mBEEF run on tetragonal SnHgAg2Te4 (I-42m), neutral Te on the Ag site, supercell size: 32 atoms, reference: pure elements (remark: doubtful: it includes the strain energy of another functional's geometry) finished: formation energy E_f = 1.5 eV
DFT (PBEsol) run on Sr2Cu4SnGe3 (P-4m2), neutral Cu vacancy (site 2 of 3), 30-atom cell, from the pure elements finished: formation energy E_f = 1.0 eV
HSE06+D3(BJ) run on triclinic PdSe6Br2 (P-1), neutral Br vacancy defect, supercell size: 27 atoms, reference: pure elements (remark: doubtful: it includes the strain energy of another functional's geometry) finished: formation energy E_f = 2.4 eV
PET-OMat-S (machine-learned potential) run on hexagonal CuLaMg (P-62m), neutral Cu vacancy defect (9-fold site), supercell size: 27 atoms, reference: pure elements finished: formation energy E_f = 0.8 eV